First-principles data

Task: estimate the r²SCAN+rVV10 result for a single Mn adatom on Ru(0001) under 1.5% of biaxial compression.
Answer: distance to the closest Ru atom at the energetically most favorable site 2.54 Å, h_ad at the global-minimum site (zero at the clean surface's outermost atom) 2.00 Å, Bader charge q in the most favorable site 0.61 e, absolute Hirshfeld spin moment of the adatom at its most stable site 4.43 μB and hcp-site energy referenced to the fcc site -0.108 eV

Task: estimate the rev-vdW-DF2 result for a single Zn adatom on clean RuAl(110).
Answer: distance to the closest Ru atom at the energetically most favorable site 2.52 Å, h_ad at the global-minimum site (zero at the clean surface's outermost atom) 2.01 Å, Bader charge q in the most favorable site 0.12 e and absolute Hirshfeld spin moment of the adatom at its most stable site 0.00 μB